Calculated properties

* Tb2HfN2S2 (R3m, No. 160): r²SCAN ρ_calc 7.62 g/cm^3, energy relative to competing phases 65 meV/atom
* Zr4Nb3C3N5 (Cm, No. 8): r²SCAN E_form -1.33 eV/atom
* ZrVSb (P4/nmm, No. 129), (111) surface: r²SCAN+rVV10 electron work function 4.25 eV
* Mg-doped cubic AlN (10^19 cm⁻³) grown at 750 °C with an anion share of 0.7: VASP (PBEsol) acceptor level measured from the valence-band edge 0.252 eV